Simulation summary

When CdZnSi (space group P-6m2) (at 8 GPa) is calculated with GGA-PBEsol, the density of electronic states g(E) within roughly 0.2 eV on either side of the Fermi level is 0.349 states/eV per atom.

When rhombohedral Cu2GeSiO6 (space group No. 146) is calculated with MACE-MPA-0 (machine-learned potential), the stiffness matrix element C11 is 312.0 GPa, the stiffness matrix element C12 is 172.1 GPa, the stiffness matrix element C13 is 109.1 GPa, the stiffness matrix element C33 is 254.7 GPa and the stiffness matrix element C44 is -18.22 GPa.

When rhombohedral KNaSb2O6 (space group No. 146) is calculated with SevenNet-0 (machine-learned potential), the bulk modulus B0 is 38 GPa.

We ran r²SCAN on InGaAsSb (space group Pmm2) and found that its calculated density is 5.514 g/cm3, its mean distance to the closest neighbouring atom is 2.591 Å, its lattice constant a is 4.300 Å, its cell length b is 4.336 Å, its lattice parameter c is 6.157 Å and its mean As-site bond distance (CN = 4) is 2.594 Å.